transition-state theory on HSE06-D3(BJ)//r2SCAN+rVV10 run on amorphous SiO2 with 4.1 Si-CH3 per nm², etch step (*O)3Si(CH3) + H2O(g) → (*O)2Si(CH3)(OH) + *OH (H2O breaking the Si-O back bond), at the Si that starts bonded to O at 1.62, O at 1.64, O at 1.67 and C at 1.85 Å, whose 1.62 Å bond breaks, 1.45 nm² cell (remark: r2SCAN+rVV10 missed its lab check on barriers; may include the release of crowding strain; one patch of a glass that a learned potential made; one site of one small amorphous model) finished: log₁₀ of the barrier-crossing rate (s⁻¹ per free site) from the gas phase at 25 °C and 1 Torr = -18.0, log₁₀ of the barrier-crossing rate (s⁻¹ per free site) from the gas phase at 250 °C and 1 Torr = -9.4, log₁₀ of the barrier-crossing rate (s⁻¹ per free site) from the gas phase at 600 °C and 1 Torr = -4.7, log10 of the elementary-step rate constant in s⁻¹ from the adsorbed state at T = 25 °C = -13.8, log10 of the elementary-step rate constant in s⁻¹ from the adsorbed state at T = 250 °C = -3.2, log10 of the elementary-step rate constant in s⁻¹ from the adsorbed state at T = 600 °C = 2.4
transition-state theory on HSE06-D3(BJ)//r2SCAN+rVV10 run on clean β2(2×4)-reconstructed GaAs(001), reaction H2(g) → H* + H* (dissociative adsorption) at the two atoms of one dimer (bare As and bare As), the dimer is a top one, 2.55 nm² cell (remark: r2SCAN+rVV10 missed its lab check on barriers) finished: log10 r (r in s⁻¹ per free site), from the gas phase at 1 Torr and 400 °C = -14.3, log10 r (r in s⁻¹ per free site), from the gas phase at 1 Torr and 550 °C = -10.8, log10 r (r in s⁻¹ per free site), from the gas phase at 1 Torr and 700 °C = -8.4
transition-state theory on RPBE//r2SCAN+rVV10 run on clean Si(001)-(2×1), reaction SbH3(g) → SbH2* + H* (dissociative adsorption) at neighbouring atoms of two dimers in one row (bare Si and bare Si), 2.36 nm² cell (remark: r2SCAN+rVV10 missed its lab check on barriers; a state with two lone dangling bonds may have a lower, spin-polarized form) finished: log10 r (r in s⁻¹ per free site), from the gas phase at 1 Torr and 800 °C = 2.1, log10 r (r in s⁻¹ per free site), from the gas phase at 1 Torr and 1000 °C = 2.2
transition-state theory on HSE06-D3(BJ)//r2SCAN+rVV10 run on La2O3 (0001) (hexagonal, hydroxylated, 10.0 OH/nm²), reaction O-Hf(NEtMe)3* + H2O → O-Hf(NEtMe)2(OH)* + HNEtMe (co-reactant's ligand exchange; following O-H* + Hf(NEtMe)4 → O-Hf(NEtMe)3* + HNEtMe; the grafted Hf is bonded to one O and one OH of the surface), 1.20 nm² cell (remark: r2SCAN+rVV10 missed its lab check on barriers; the barrier may be largely the molecule's release from another site) finished: log10 r (r in s⁻¹ per free site), from the gas phase at 1 Torr and 400 °C = 4.9, log10 k_ads→TS (k in s⁻¹) at 100 °C = 7.9, log10 k_ads→TS (k in s⁻¹) at 200 °C = 9.0, log10 k_ads→TS (k in s⁻¹) at 300 °C = 9.6, log10 k_ads→TS (k in s⁻¹) at 400 °C = 10.1
transition-state theory on HSE06-D3(BJ)//r2SCAN+rVV10 run on hydroxylated rutile SnO2(110) with 4.7 terminal and 4.7 bridging OH groups per nm², reaction OH* + MeSO3H → O3SMe* + H2O (surface group's replacement), 1.29 nm² cell (remark: not checked against measurements; sensitive to the slab's thickness) finished: log10 r (r in s⁻¹ per free site), from the gas phase at 1 Torr and 200 °C = 3.8, log10 r (r in s⁻¹ per free site), from the gas phase at 1 Torr and 300 °C = 3.1, log10 r (r in s⁻¹ per free site), from the gas phase at 1 Torr and 400 °C = 2.6, base-10 logarithm of the rate constant (s⁻¹) at 100 °C, with an intermediate as the initial state = 3.2, base-10 logarithm of the rate constant (s⁻¹) at 200 °C, with an intermediate as the initial state = 5.2, base-10 logarithm of the rate constant (s⁻¹) at 300 °C, with an intermediate as the initial state = 6.5
transition-state theory on HSE06-D3(BJ)//r2SCAN+rVV10 with a ωB97M-V cluster correction run on (2×1)-reconstructed Ge(100) carrying one Cl on every dimer atom, etch step (*Ge)2GeCl2 + Cl(g) → (*Ge)GeCl3 + *Ge• (Cl• breaking the Ge-Ge back bond; once the site has reacted with 1 Cl2), 1.28 nm² cell (remark: r2SCAN+rVV10 missed its lab check on barriers; includes the strain of a crowded layer; semilocal DFT tends to lower or remove radicals' barriers; the path was followed in a higher electronic state; without the halogen atom's spin-orbit coupling) finished: log10 r (r in s⁻¹ per free site) from the gas phase at 1 Torr, 25 °C = 3.6, log10 r (r in s⁻¹ per free site) from the gas phase at 1 Torr, 250 °C = 3.5, log10 r (r in s⁻¹ per free site) from the gas phase at 1 Torr, 600 °C = 3.6
transition-state theory on HSE06-D3(BJ)//r2SCAN+rVV10 run on a-HfO2 surface, F surface density 6.7 nm⁻², ligand transfer F* + SiBr4 → Br* + SiFBr3, which hands Br to a top Hf atom (originally bonded to 5 F and 1 O), 1.19 nm² cell (remark: r2SCAN+rVV10 missed its lab check on barriers; a higher saddle may lie on the way; one patch of a glass that a learned potential made; the barrier may be largely the molecule's release from another site; the surface is metastable, as it has a lower form) finished: log10 r (r in s⁻¹ per free site) from the gas phase at 1 Torr, 150 °C = -0.8, log10 r (r in s⁻¹ per free site) from the gas phase at 1 Torr, 250 °C = -0.7, log10 r (r in s⁻¹ per free site) from the gas phase at 1 Torr, 350 °C = -0.6, log10 k_ads→TS (s⁻¹) at 150 °C, adsorbed state as reactant = 0.5, log10 k_ads→TS (s⁻¹) at 250 °C, adsorbed state as reactant = 2.6, log10 k_ads→TS (s⁻¹) at 350 °C, adsorbed state as reactant = 4.0
transition-state theory on rev-vdW-DF2//r2SCAN+rVV10 run on bare Al(111), etch step HF(g) → F (on 1 Al) + H (on 3 Al) (HF breaking its H-F bond), 1.10 nm² cell (remark: not checked against measurements) finished: log10 r (r in s⁻¹ per free site) from the gas phase at 1 Torr, 25 °C = 3.7, log10 r (r in s⁻¹ per free site) from the gas phase at 1 Torr, 250 °C = 3.5, log10 r (r in s⁻¹ per free site) from the gas phase at 1 Torr, 600 °C = 3.5, log10 k_ads→TS (s⁻¹) at 25 °C, adsorbed state as reactant = 9.6, log10 k_ads→TS (s⁻¹) at 250 °C, adsorbed state as reactant = 10.3
transition-state theory on rev-vdW-DF2//r2SCAN+rVV10 run on bare AlN(0001) with a (2×2) Al adatom reconstruction, reaction H2(g) → H* + H* (dissociative adsorption; H goes to the Al rest atom and H to the Al adatom) at an adatom and the nearest rest atom (bare Al and bare Al), 1.00 nm² cell (remark: r2SCAN+rVV10 missed its lab check on barriers) finished: log10 of the barrier-crossing rate in s⁻¹ per vacant site from the gas phase at 1100 °C and 1 Torr = 4.3, log10 of the barrier-crossing rate in s⁻¹ per vacant site from the gas phase at 1350 °C and 1 Torr = 4.3, log10 of the barrier-crossing rate in s⁻¹ per vacant site from the gas phase at 1600 °C and 1 Torr = 4.3
transition-state theory on HSE06-D3(BJ)//r2SCAN+rVV10 run on monolayer MoS2, with one top S in 16 missing, etch step NF3(g) → F (on 2 Mo) + NF2 (near the surface, with no covalent bond to it) (NF3 breaking its N-F bond), 1.40 nm² cell (remark: not checked against measurements; the path was followed in a higher electronic state) finished: log₁₀ of the barrier-crossing rate (s⁻¹ per free site) from the gas phase at 25 °C and 1 Torr = -5.0, log₁₀ of the barrier-crossing rate (s⁻¹ per free site) from the gas phase at 250 °C and 1 Torr = -1.6, log₁₀ of the barrier-crossing rate (s⁻¹ per free site) from the gas phase at 600 °C and 1 Torr = 0.3, log10 of the elementary-step rate constant in s⁻¹ from the adsorbed state at T = 25 °C = 2.7, log10 of the elementary-step rate constant in s⁻¹ from the adsorbed state at T = 250 °C = 6.8
transition-state theory on ωB97M-V//r2SCAN+rVV10 run on fluorinated alpha-Al2O3(0001), 15.3 F/nm², ligand transfer F* + AlCl3 → Cl* + AlFCl2, which hands Cl to a top Al atom (originally bonded to 3 O and 3 F), 1.37 nm² cell (remark: r2SCAN+rVV10 missed its lab check on barriers; a surface atom is also pulled from its site; the products lie above the transition state) finished: log10 r (r in s⁻¹ per free site) from the gas phase at 1 Torr, 150 °C = -12.4, log10 r (r in s⁻¹ per free site) from the gas phase at 1 Torr, 250 °C = -9.8, log10 r (r in s⁻¹ per free site) from the gas phase at 1 Torr, 350 °C = -7.9, log10 k_ads→TS (s⁻¹) at 150 °C, adsorbed state as reactant = -5.8, log10 k_ads→TS (s⁻¹) at 250 °C, adsorbed state as reactant = -2.3, log10 k_ads→TS (s⁻¹) at 350 °C, adsorbed state as reactant = 0.0
transition-state theory on rev-vdW-DF2//r2SCAN+rVV10 run on H-saturated Si(001)-(2×1) surface, reaction SiH3CH3(g) + H* → SiH2CH3* + H2(g) (exchange with a surface group; the two bonds swap partners) at a surface Ge atom next to Ge, 2.36 nm² cell (remark: not checked against measurements) finished: log10 of the barrier-crossing rate in s⁻¹ per vacant site from the gas phase at 400 °C and 1 Torr = -9.0, log10 of the barrier-crossing rate in s⁻¹ per vacant site from the gas phase at 600 °C and 1 Torr = -6.1, log10 of the barrier-crossing rate in s⁻¹ per vacant site from the gas phase at 800 °C and 1 Torr = -4.2, log10 of the barrier-crossing rate in s⁻¹ per vacant site from the gas phase at 1000 °C and 1 Torr = -2.9, log10 surface reaction rate constant (s⁻¹, from the adsorbed state, 400 °C) = -0.6, log10 surface reaction rate constant (s⁻¹, from the adsorbed state, 600 °C) = 2.6
transition-state theory on HSE06-D3(BJ)//r2SCAN+rVV10 run on NH2/NH-terminated a-Si3N4 (4.3 NH2 nm⁻², 4.3 NH nm⁻²), etch step (*N)3Si(NH2) + H2O(g) → (*N)2Si(NH2)(OH) + *NH (H2O breaking the Si-N back bond), at the Si that starts bonded to N at 1.73, N at 1.73, N at 1.79 and N at 1.79 Å, whose 1.79 Å bond breaks, 1.16 nm² cell (remark: r2SCAN+rVV10 missed its lab check on barriers; its edge-sharing tetrahedra may be unusually reactive; one patch of a glass that a learned potential made; one site of one small amorphous model; the surface is metastable, as it has a lower form) finished: log₁₀ of the barrier-crossing rate (s⁻¹ per free site) from the gas phase at 25 °C and 1 Torr = -3.7, log₁₀ of the barrier-crossing rate (s⁻¹ per free site) from the gas phase at 250 °C and 1 Torr = -1.6, log₁₀ of the barrier-crossing rate (s⁻¹ per free site) from the gas phase at 600 °C and 1 Torr = -0.4, log10 of the elementary-step rate constant in s⁻¹ from the adsorbed state at T = 25 °C = -3.2, log10 of the elementary-step rate constant in s⁻¹ from the adsorbed state at T = 250 °C = 3.3, log10 of the elementary-step rate constant in s⁻¹ from the adsorbed state at T = 600 °C = 6.8
transition-state theory on RPBE//r2SCAN+rVV10 run on GaN(10-10) passivated with one NH2 group per top-layer Ga and one H atom per top-layer N, reaction N-GaMe2* + NH2 → N-GaMe(CH2)* + NH3 (hydrogen abstraction by a radical; following N-H* + GaMe3 → N-GaMe2* + CH4; the grafted Ga is bonded to one N and one NH2 of the surface), 0.99 nm² cell (remark: not checked against measurements) finished: log10 of the barrier-crossing rate in s⁻¹ per vacant site from the gas phase at 100 °C and 1 Torr = 0.8, log10 of the barrier-crossing rate in s⁻¹ per vacant site from the gas phase at 200 °C and 1 Torr = 1.2, log10 of the barrier-crossing rate in s⁻¹ per vacant site from the gas phase at 300 °C and 1 Torr = 1.5, log10 of the barrier-crossing rate in s⁻¹ per vacant site from the gas phase at 400 °C and 1 Torr = 1.7
transition-state theory on RPBE//r2SCAN+rVV10 run on otherwise hydrogen-terminated Si(001) 2x1 surface, reaction SiH2Cl2(g) → SiH2Cl* + Cl* (dissociative adsorption; SiH2Cl goes to the Sn atom and Cl to the Si atom) at the two atoms of one dimer (bare Si and bare Sn), 2.36 nm² cell (remark: r2SCAN+rVV10 missed its lab check on barriers; a barrierless path may exist) finished: log10 r (r in s⁻¹ per free site), from the gas phase at 1 Torr and 400 °C = -3.3, log10 r (r in s⁻¹ per free site), from the gas phase at 1 Torr and 600 °C = -2.2, log10 r (r in s⁻¹ per free site), from the gas phase at 1 Torr and 800 °C = -1.4, log10 r (r in s⁻¹ per free site), from the gas phase at 1 Torr and 1000 °C = -0.9
transition-state theory on r2SCAN+rVV10 run on clean NiSi(010) (Pnma setting, b the shortest axis), etch step CH3Cl(g) → CH3 (on 1 Si) + Cl (on 1 Si) (CH3Cl breaking its C-Cl bond), 1.13 nm² cell (remark: not checked against measurements; a structure isn't fully relaxed; the surface is metastable, as it has a lower form) finished: log10 r (r in s⁻¹ per free site) from the gas phase at 1 Torr, 25 °C = -0.9, log10 r (r in s⁻¹ per free site) from the gas phase at 1 Torr, 250 °C = 0.4, log10 r (r in s⁻¹ per free site) from the gas phase at 1 Torr, 600 °C = 1.4, log10 k_ads→TS (s⁻¹) at 25 °C, adsorbed state as reactant = 0.6, log10 k_ads→TS (s⁻¹) at 250 °C, adsorbed state as reactant = 5.7, log10 k_ads→TS (s⁻¹) at 600 °C, adsorbed state as reactant = 8.4
transition-state theory on rev-vdW-DF2//r2SCAN+rVV10 run on hydroxylated β-Ga2O3(010), with 5.8 terminal OH and 5.8 bridging OH per nm², reaction (O)2GaEt* + H2O → (O)2Ga(OH)* + C2H6 (co-reactant's ligand exchange; following O-H* + GaEt3 → O-GaEt2* + C2H6 and then O-H* + O-GaEt2* → (O)2GaEt* + C2H6; the grafted Ga is bonded to two O and two OH of the surface), 1.37 nm² cell (remark: r2SCAN+rVV10 missed its lab check on barriers; a higher saddle may lie on the way; the barrier may be largely the molecule's release from another site) finished: log10 r (r in s⁻¹ per free site), from the gas phase at 1 Torr and 200 °C = -2.6, log10 r (r in s⁻¹ per free site), from the gas phase at 1 Torr and 300 °C = -1.9, log10 r (r in s⁻¹ per free site), from the gas phase at 1 Torr and 400 °C = -1.4, log10 k_ads→TS (k in s⁻¹) at 100 °C = -4.6, log10 k_ads→TS (k in s⁻¹) at 200 °C = -1.0, log10 k_ads→TS (k in s⁻¹) at 300 °C = 1.4
transition-state theory on RPBE//r2SCAN+rVV10 run on H-terminated Si0.75Ge0.25(001)-(2×1) at the in-plane lattice parameter of Si (−1.0% strain), reaction PH3(g) + H* → PH2* + H2(g) (exchange with a surface group; the two bonds swap partners) at a surface Si atom, 2.36 nm² cell (remark: not checked against measurements; one random arrangement of the alloy) finished: log10 r (r in s⁻¹ per free site), from the gas phase at 1 Torr and 400 °C = -14.1, log10 r (r in s⁻¹ per free site), from the gas phase at 1 Torr and 600 °C = -10.1, log10 r (r in s⁻¹ per free site), from the gas phase at 1 Torr and 800 °C = -7.6, log10 r (r in s⁻¹ per free site), from the gas phase at 1 Torr and 1000 °C = -5.8
transition-state theory on rev-vdW-DF2//r2SCAN+rVV10 run on clean rutile TiO2(110) surface, etch step CCl4(g) → CCl2 (on 1 O) + 2 Cl (each on 1 Ti) (CCl4 breaking its C-Cl bond), 1.15 nm² cell (remark: not checked against measurements; sensitive to the slab's thickness; the saddle may be that of another motion) finished: log10 r (r in s⁻¹ per free site) from the gas phase at 1 Torr, 25 °C = -7.8, log10 r (r in s⁻¹ per free site) from the gas phase at 1 Torr, 250 °C = -3.6, log10 r (r in s⁻¹ per free site) from the gas phase at 1 Torr, 600 °C = -1.2, log10 k_ads→TS (s⁻¹) at 25 °C, adsorbed state as reactant = -5.5, log10 k_ads→TS (s⁻¹) at 250 °C, adsorbed state as reactant = 2.4, log10 k_ads→TS (s⁻¹) at 600 °C, adsorbed state as reactant = 6.7
transition-state theory on r2SCAN+rVV10 run on clean Ti(0001), etch step CH3F(g) → CH3 (on 3 Ti) + F (on 3 Ti) (CH3F breaking its C-F bond), 1.19 nm² cell (remark: not checked against measurements; r2SCAN+rVV10's magnetism here may be an artefact) finished: log10 r (r in s⁻¹ per free site) from the gas phase at 1 Torr, 25 °C = 4.1, log10 r (r in s⁻¹ per free site) from the gas phase at 1 Torr, 250 °C = 3.8, log10 r (r in s⁻¹ per free site) from the gas phase at 1 Torr, 600 °C = 3.9, log10 k_ads→TS (s⁻¹) at 25 °C, adsorbed state as reactant = 8.0, log10 k_ads→TS (s⁻¹) at 250 °C, adsorbed state as reactant = 10.2, log10 k_ads→TS (s⁻¹) at 600 °C, adsorbed state as reactant = 11.4
transition-state theory on RPBE//r2SCAN+rVV10 run on α-AlF3(01-12) with one extra AlF3 formula unit, ligand transfer F* + BCl3 → Cl* + BFCl2, which hands Cl to the added Al atom (originally bonded to 5 F), 1.92 nm² cell (remark: r2SCAN+rVV10 missed its lab check on barriers; a higher saddle may lie on the way; much of the barrier may be the way back from a partly reacted state; the barrier may be largely the molecule's release from another site) finished: log10 r (r in s⁻¹ per free site) from the gas phase at 1 Torr, 150 °C = -8.6, log10 r (r in s⁻¹ per free site) from the gas phase at 1 Torr, 250 °C = -6.8, log10 r (r in s⁻¹ per free site) from the gas phase at 1 Torr, 350 °C = -5.5
transition-state theory on r2SCAN+rVV10 run on W(110), with half a layer of O in threefold hollows (2×1), etch step *W + *OH + HF(g) → *W-F + H2O(g) (HF turning OH into H2O; once the site has reacted with 1 HF), 1.13 nm² cell (remark: not checked against measurements; the products lie above the transition state) finished: log10 r (r in s⁻¹ per free site) from the gas phase at 1 Torr, 600 °C = 4.4, log10 k_ads→TS (s⁻¹) at 25 °C, adsorbed state as reactant = 7.4, log10 k_ads→TS (s⁻¹) at 250 °C, adsorbed state as reactant = 9.8, log10 k_ads→TS (s⁻¹) at 600 °C, adsorbed state as reactant = 11.2
transition-state theory on RPBE//r2SCAN+rVV10 run on amorphous InGaZnO4 with 6.9 OH per nm², reaction O-Sn(iPr)(NMe2)2* + H2O → O-Sn(iPr)(NMe2)(OH)* + HNMe2 (co-reactant's ligand exchange; following O-H* + Sn(iPr)(NMe2)3 → O-Sn(iPr)(NMe2)2* + HNMe2; the grafted Sn is bonded to two O of the surface), 1.16 nm² cell (remark: r2SCAN+rVV10 missed its lab check on barriers; one patch of a glass that a learned potential made) finished: log10 r (r in s⁻¹ per free site), from the gas phase at 1 Torr and 100 °C = -1.7, log10 r (r in s⁻¹ per free site), from the gas phase at 1 Torr and 200 °C = -0.9, log10 r (r in s⁻¹ per free site), from the gas phase at 1 Torr and 300 °C = -0.3, log10 r (r in s⁻¹ per free site), from the gas phase at 1 Torr and 400 °C = 0.1, log10 k_ads→TS (k in s⁻¹) at 100 °C = 4.7, log10 k_ads→TS (k in s⁻¹) at 200 °C = 6.5
transition-state theory on rev-vdW-DF2//r2SCAN+rVV10 run on H-terminated Si(001)-(2×1) with a subsurface C neighbour (one atom, just below the reaction site), reaction PH3(g) + H* → PH2* + H2(g) (exchange with a surface group; the two bonds swap partners) at a surface Si atom, 2.36 nm² cell (remark: not checked against measurements) finished: log10 r (r in s⁻¹ per free site), from the gas phase at 1 Torr and 400 °C = -10.4, log10 r (r in s⁻¹ per free site), from the gas phase at 1 Torr and 600 °C = -7.3, log10 r (r in s⁻¹ per free site), from the gas phase at 1 Torr and 800 °C = -5.3, log10 r (r in s⁻¹ per free site), from the gas phase at 1 Torr and 1000 °C = -3.9